{"formula": "Ca₂Ir₄InGe₃", "sg": "P4̄m2, No. 115", "xc": "LDA", "remark": "doubtful: it includes the strain energy of another functional's geometry", "formation energy from the elements [eV atom⁻¹]": -0.53}
{"formula": "TaV₅CrGa", "sg": "Pmm2, No. 25", "xc": "PBEsol", "formation energy from the elements [eV atom⁻¹]": -0.09}